Computed values

Lu2PbCl2 (space group #166), isolated sheet, 2 layers by r²SCAN+D3(BJ) -> ionization potential 3.36 eV
Ga6Al2As7Sb (space group #25) by DFT-r2SCAN -> lattice constant a 8.103 Å, lattice constant b 8.104 Å, lattice constant c 5.725 Å
MgAuO2 (space group #65) by DFT-r2SCAN (remark: doubtful: two programs disagree under PBEsol) -> mean distance to the nearest neighbour 2.054 Å, lattice constant b 11.22 Å, mean distance from Au to its 2 nearest neighbours 2.058 Å
LaIrAl (space group #62) by DFT-HSE06 (remark: doubtful: it includes the strain energy of another functional's geometry) -> formation energy -0.92 eV per atom